With PBE0-D3(BJ)//ωB97X-D3(BJ), we obtain for the gas-phase ion-pair formation e⁻ + C2F5COF → C2F5⁺ + FCO⁻ (much stretched) + e⁻ (parent molecule: pentafluoropropionyl fluoride) (remark: not checked against measurements) a thermodynamic threshold (T = 0 K) of 10.77 eV.

With PBE0-D3(BJ)//ωB97X-D3(BJ), we obtain for the process SF₂Br(g) + e⁻ → SF₂(g) + Br⁺(g) + 2e⁻ (remark: not checked against measurements) a thermodynamic threshold (T = 0 K) of 12.57 eV.

Calculations on the gas-phase dissociative ionization e⁻ + Ni(CO)2(py) → Ni(CO)2 + pyridine⁺ + 2 e⁻ (py: pyridine) with B2GP-PLYP-D3(BJ)//ωB97X-D3(BJ) (remark: not checked against measurements) yield a thermodynamic threshold (T = 0 K) of 10.58 eV.

With r2SCAN-D4//ωB97X-D3(BJ), we obtain for the gas-phase dissociative electron attachment e⁻ + Zr(NH2)(NMe2)2 → Zr(NMe2)2 + NH2⁻ (remark: not checked against measurements; a ground state's spin is unsure) a thermodynamic threshold (T = 0 K) of 3.78 eV.

Calculations on the gas-phase dissociative attachment of an electron to Ge(OAc)₂ (ionic fragment: rearranged Ge(OAc)⁻, neutral fragment: OAc) with PBE0-D3(BJ)//ωB97X-D3(BJ) (remark: not checked against measurements) yield a thermodynamic threshold (T = 0 K) of 3.18 eV.

Calculations on the gas-phase dissociative electron attachment e⁻ + SiF2(NHMe) → SiF(NHMe) + F⁻ with PBE0-D3(BJ)//ωB97X-D3(BJ) (remark: not checked against measurements) yield a thermodynamic threshold (T = 0 K) of 1.28 eV.

With r2SCAN-D4//ωB97X-D3(BJ), we obtain for the gas-phase dissociative ionization e⁻ + Rh(hfac)(C2H4)2 → Rh(hfac)(C2H4) + C2H4⁺ + 2 e⁻ (hfac: hexafluoroacetylacetonato) (remark: not checked against measurements) a thermodynamic threshold (T = 0 K) of 12.13 eV.

Calculations on the gas-phase dissociative ionization e⁻ + Ti(NMe2)3 → Ti(NMe2)2⁺ + NMe2 + 2 e⁻ with PBE0-D3(BJ)//ωB97X-D3(BJ) (remark: not checked against measurements) yield a thermodynamic threshold (T = 0 K) of 9.16 eV.

With r2SCAN-D4//ωB97X-D3(BJ), we obtain for the gas-phase dissociative electron attachment e⁻ + ZnEt(NiPr2) → Zn(NiPr2) + C2H5⁻ (remark: not checked against measurements) a thermodynamic threshold (T = 0 K) of 3.21 eV.

Calculations on the gas-phase ion-pair formation e⁻ + Zr(NMe2)(OH) → Zr(NMe2)⁺ (rearranged) + OH⁻ + e⁻ with B2GP-PLYP-D3(BJ)//ωB97X-D3(BJ) (remark: not checked against measurements; a ground state's spin is unsure) yield a thermodynamic threshold (T = 0 K) of 9.36 eV.

With PBE0-D3(BJ)//ωB97X-D3(BJ), we obtain for the process WClBr(g) + e⁻ → WBr(g) + Cl⁺(g) + 2e⁻ (remark: not checked against measurements; a ground state's spin is unsure) a thermodynamic threshold (T = 0 K) of 17.46 eV.

Calculations on the gas-phase ion-pair formation e⁻ + GaBr3(PMe3) → GaBr2(PMe3)⁺ + Br⁻ + e⁻ with r2SCAN-D4//ωB97X-D3(BJ) (remark: not checked against measurements) yield a thermodynamic threshold (T = 0 K) of 6.47 eV.

With ωB97M-V//ωB97X-D3(BJ), we obtain for the process MgCl(NCO)(g) + e⁻ → Mg(NCO)(g) + Cl⁺(g) + 2e⁻ (remark: not checked against measurements) a thermodynamic threshold (T = 0 K) of 17.82 eV.

With CCSD(T)//ωB97X-D3(BJ), we obtain for the formation of the CHI⁺/Cl⁻ ion pair in electron collisions with free CHClI molecules (remark: not checked against measurements) a thermodynamic threshold (T = 0 K) of 8.62 eV.

Calculations on the gas-phase dissociative electron attachment e⁻ + ZnEt(OH) → ZnEt + OH⁻ with CCSD(T)//ωB97X-D3(BJ) (remark: not checked against measurements) yield a thermodynamic threshold (T = 0 K) of 2.67 eV.

Calculations on the gas-phase dissociative ionization e⁻ + NEtMe2 → CH2NMe2 + CH3⁺ + 2 e⁻ (parent molecule: ethyldimethylamine) with r2SCAN-D4//ωB97X-D3(BJ) yield a thermodynamic threshold (T = 0 K) of 13.21 eV.

Calculations on Cl⁻ production by DEA to gas-phase RuF₃Cl with RuF₃ as the neutral fragment with ωB97M-V//ωB97X-D3(BJ) (remark: not checked against measurements; a ground state's spin is unsure) yield a thermodynamic threshold (T = 0 K) of -1.38 eV.

Calculations on the reaction CFBr₂I(g) + e⁻ → CFBr₂⁺(g) + I(g) + 2e⁻ with PBE0-D3(BJ)//ωB97X-D3(BJ) yield a thermodynamic threshold (T = 0 K) of 9.81 eV.

With r2SCAN-D4//ωB97X-D3(BJ), we obtain for the gas-phase ion-pair formation e⁻ + TeH(tBu) → TeH⁻ + tBu⁺ + e⁻ (remark: not checked against measurements) a thermodynamic threshold (T = 0 K) of 6.53 eV.

Calculations on the gas-phase dissociative ionization e⁻ + GeMeCl → GeMe⁺ + Cl + 2 e⁻ with ωB97M-V//ωB97X-D3(BJ) (remark: not checked against measurements) yield a thermodynamic threshold (T = 0 K) of 11.07 eV.

Calculations on the formation of the SiHClI⁺/Br⁻ ion pair in electron collisions with free SiHClBrI molecules with B2GP-PLYP-D3(BJ)//ωB97X-D3(BJ) (remark: not checked against measurements) yield a thermodynamic threshold (T = 0 K) of 8.09 eV.

Calculations on the gas-phase ion-pair formation e⁻ + GeH2Me2 → GeH2Me⁺ + CH3⁻ + e⁻ with CCSD(T)//ωB97X-D3(BJ) (remark: not checked against measurements) yield a thermodynamic threshold (T = 0 K) of 10.65 eV.

Calculations on the gas-phase ion-pair formation e⁻ + InMeF(dmp) → InMeF⁻ + dmp⁺ (rearranged) + e⁻ (dmp: 3-dimethylaminopropyl) with ωB97M-V//ωB97X-D3(BJ) (remark: not checked against measurements) yield a thermodynamic threshold (T = 0 K) of 6.41 eV.

With CCSD(T)//ωB97X-D3(BJ), we obtain for the gas-phase ion-pair formation e⁻ + ReO2(NMe2) → ReO(NMe2)⁺ + O⁻ + e⁻ (remark: not checked against measurements; some of this molecule's thresholds have a large triples correction) a thermodynamic threshold (T = 0 K) of 13.29 eV.

Calculations on the gas-phase ion-pair formation e⁻ + n-C3F7 → C2F4⁺ + CF3⁻ + e⁻ (parent molecule: heptafluoropropyl radical) with PBE0-D3(BJ)//ωB97X-D3(BJ) (remark: not checked against measurements) yield a thermodynamic threshold (T = 0 K) of 9.91 eV.

With PBE0-D3(BJ)//ωB97X-D3(BJ), we obtain for the process CrI₂(g) + e⁻ → CrI(g) + I⁺(g) + 2e⁻ (remark: not checked against measurements; includes a large, rough spin-orbit shift) a thermodynamic threshold (T = 0 K) of 12.80 eV.

Calculations on the gas-phase dissociative ionization e⁻ + Rh(Me-amd)(CO)2 → Rh(CO)2 + Me-amd⁺ (rearranged) + 2 e⁻ (Me-amd: N,N'-dimethylacetamidinato) with ωB97M-V//ωB97X-D3(BJ) (remark: not checked against measurements) yield a thermodynamic threshold (T = 0 K) of 11.98 eV.

Calculations on the gas-phase ion-pair formation e⁻ + MoOCl4 → MoCl4⁺ + O⁻ + e⁻ with B2GP-PLYP-D3(BJ)//ωB97X-D3(BJ) (remark: not checked against measurements) yield a thermodynamic threshold (T = 0 K) of 12.30 eV.

With ωB97M-V//ωB97X-D3(BJ), we obtain for the gas-phase dissociative ionization e⁻ + GaMe → Ga + CH3⁺ + 2 e⁻ (remark: not checked against measurements) a thermodynamic threshold (T = 0 K) of 12.41 eV.

Calculations on the gas-phase DEA channel SnCl₄(thf) + e⁻ → SnCl₃(thf)⁻ (weakly bound fragment complex) + Cl (thf: tetrahydrofuran) with B2GP-PLYP-D3(BJ)//ωB97X-D3(BJ) (remark: not checked against measurements) yield a thermodynamic threshold (T = 0 K) of -0.38 eV.

Calculations on the process WClBr₂(g) + e⁻ → WClBr(g) + Br⁺(g) + 2e⁻ with B2GP-PLYP-D3(BJ)//ωB97X-D3(BJ) (remark: not checked against measurements; a ground state's spin is unsure) yield a thermodynamic threshold (T = 0 K) of 15.59 eV.

Calculations on the gas-phase dissociative electron attachment e⁻ + InMe(NHMe) → In(NHMe)⁻ + CH3 with CCSD(T)//ωB97X-D3(BJ) (remark: not checked against measurements) yield a thermodynamic threshold (T = 0 K) of 0.67 eV.